Ag$_{4}$MgO$_{6}$ (R-3m, rhombohedral)
functional: r2SCAN
mean atomic volume: 16 Å³/atom